Computed values

| Compound | Case | Functional | Remark | WF of the uncoated surface [eV] |
|---|---|---|---|---|
| Al(111) (clean surface) | ordered monolayer of the amine C10H6F17N (R-NH2 → RNH2*, R = 1H,1H,2H,2H-perfluorodecyl), 3.63 × 10¹⁴ molecules/cm², 1 per cell | r2SCAN+rVV10 on rev-vdW-DF2 geometries | not checked against measurements | 4.17 |
| Cu(110) (clean surface) | ordered monolayer of the carboxylic acid C11H5F17O2 (R-COOH → RCOO* + ½ H2, R = 1H,1H,2H,2H-perfluorodecyl), 3.72 × 10¹⁴ molecules/cm², 2 per cell | rev-vdW-DF2 | not checked against measurements | 4.73 |
| Ir(111) (clean surface) | ordered monolayer of the thiol C12H23F3S (R-SH → RS* + ½ H2, R = 12,12,12-trifluorododecyl), 3.93 × 10¹⁴ molecules/cm², 1 per cell | rev-vdW-DF2 | not checked against measurements | 5.78 |
| Ni(111) (clean surface) | ordered monolayer of the phosphonic acid C7H9O3P (R-PO(OH)2 → RPO3H* + ½ H2, R = benzyl), 4.81 × 10¹⁴ molecules/cm², 2 per cell | optB88-vdW on rev-vdW-DF2 geometries | not checked against measurements; noisy by about 0.05 eV | 5.39 |
| Co(0001) (clean surface) | ordered monolayer of the thiol C6H5F9S (R-SH → RS* + ½ H2, R = 1H,1H,2H,2H-perfluorohexyl), 2.72 × 10¹⁴ molecules/cm², 1 per cell | optB88-vdW on rev-vdW-DF2 geometries | not checked against measurements; noisy by about 0.05 eV | 5.23 |
| bare Ta(110) | ordered monolayer of the carboxylic acid C12H25NO2 (R-COOH → RCOO* + ½ H2, R = 11-aminoundecyl), 5.21 molecules per nm², 2 per cell | BEEF-vdW on rev-vdW-DF2 geometries | not checked against measurements | 5.01 |
| unfunctionalized TiN(100) | ordered monolayer of the sulfonic acid C4H10O3S (R-SO3H → RSO3* + ½ H2, R = butyl), 3.74 × 10¹⁴ molecules/cm², 1 per cell | optB88-vdW on rev-vdW-DF2 geometries | not checked against measurements; noisy by about 0.05 eV | 3.20 |